Computed values

## B1 InAs(110), 12.0 Å thick film
vdW-DF-cx results
density of states within about 0.2 eV of the Fermi level: 0.561 states/eV per atom

## Ag<sub>5</sub>La<sub>4</sub>Ca(110) (space group P4/mmm), 7.8 Å thick film
r²SCAN results
density of states within about 0.2 eV of the Fermi level: 0.951 states/eV per atom

## Ni<sub>4</sub>PdCo (space group P3m1)
r²SCAN results
density of states within about 0.2 eV of the Fermi level: 1.143 states/eV per atom
spin polarisation near the Fermi level: -73.78 %
largest spin moment on one atom: 1.944 μB

## Au<sub>2</sub>ScMgSi<sub>2</sub>(11-20) (space group P-6m2), 4.2 Å thick film
PBEsol results
density of states within about 0.2 eV of the Fermi level: 0.667 states/eV per atom

## In<sub>5</sub>AuPd<sub>6</sub>(001) (space group Immm), 6.8 Å thick film
r²SCAN results
density of states within about 0.2 eV of the Fermi level: 0.325 states/eV per atom

## Zn<sub>2</sub>Cu<sub>7</sub>, (10-10)-oriented film, about 12 Å thick, with gold in place of the outermost copper
rev-vdW-DF2 results
density of states within about 0.2 eV of the Fermi level: 0.351 states/eV per atom

## PtCo<sub>2</sub>, (110)-oriented film, ~7 Å slab cut parallel to {100} of the cubic parent structure, with Rh occupying the outermost Co sites
LDA (VWN) results
density of states within about 0.2 eV of the Fermi level: 1.555 states/eV per atom
spin polarisation near the Fermi level: -13.36 %
largest spin moment on one atom: 1.758 μB

## InPt<sub>4</sub>(100) (space group I4/m), 9.4 Å thick film
PBEsol results
density of states within about 0.2 eV of the Fermi level: 0.911 states/eV per atom

## TiTaMn (space group I4mm)
BEEF-vdW results
density of states within about 0.2 eV of the Fermi level: 0.954 states/eV per atom
mean Fermi velocity: 3.181 10⁵ m/s

## ScTa2Ru (space group Immm)
PBEsol results
density of states within about 0.2 eV of the Fermi level: 0.743 states/eV per atom
mean Fermi velocity: 4.012 10⁵ m/s

## TiLaSb<sub>2</sub>(100) (space group P4/nmm), 12.7 Å thick film
r2SCAN+SOC results
density of states within about 0.2 eV of the Fermi level: 0.919 states/eV per atom

## MgNi5 (space group Cmmm)
r²SCAN results
density of states within about 0.2 eV of the Fermi level: 0.910 states/eV per atom
spin polarisation near the Fermi level: -62.86 %
largest spin moment on one atom: 0.655 μB

## UNI (space group P4/nmm)
rVV10 results
remark: doubtful
density of states within about 0.2 eV of the Fermi level: 1.199 states/eV per atom
spin polarisation near the Fermi level: 100 %

## ZnAg<sub>2</sub>La, (11-20)-oriented film, thickness t ≈ 11 Å (ordered-cell indices)
r²SCAN results
density of states within about 0.2 eV of the Fermi level: 0.783 states/eV per atom

## NbTe<sub>3</sub> (space group Cmcm)
r2SCAN+D3(BJ) results
density of states within about 0.2 eV of the Fermi level: 0.410 states/eV per atom

## ZnCuMg<sub>4</sub>, (100)-oriented film, about 13 Å thick, with cadmium in place of the outermost magnesium
LDA results
density of states within about 0.2 eV of the Fermi level: 0.353 states/eV per atom

## MoAs (space group P-6m2)
PBEsol results
density of states within about 0.2 eV of the Fermi level: 0.450 states/eV per atom
mean Fermi velocity: 5.519 10⁵ m/s

## AlCuGe(110) (space group F-43m), 4.1 Å thick film
r²SCAN results
density of states within about 0.2 eV of the Fermi level: 0.251 states/eV per atom

## ZrYN<sub>2</sub>(10-10) (space group R-3m), 9.5 Å thick film
LDA results
density of states within about 0.2 eV of the Fermi level: 0.409 states/eV per atom

## Ga<sub>2</sub>AuIrLa(100) (space group P4/nmm), 4.3 Å thick film
vdW-DF-C09 results
density of states within about 0.2 eV of the Fermi level: 0.469 states/eV per atom

## Al<sub>5</sub>RhRu<sub>4</sub>, (110)-oriented film, ~9 Å slab cut parallel to {310} of the cubic parent structure, with Pt occupying the outermost Al sites
PBEsol results
density of states within about 0.2 eV of the Fermi level: 1.026 states/eV per atom

## AuLa<sub>2</sub>(001) (space group Pnma), 9.4 Å thick film
HSE03 results
density of states within about 0.2 eV of the Fermi level: 1.055 states/eV per atom

## InLa<sub>2</sub>(010) (space group Pnma), 8.3 Å thick film
r2SCAN+SOC results
density of states within about 0.2 eV of the Fermi level: 1.379 states/eV per atom

## Sc<sub>3</sub>AsTe (space group P2<sub>1</sub>/m)
PBEsol results
density of states within about 0.2 eV of the Fermi level: 0.842 states/eV per atom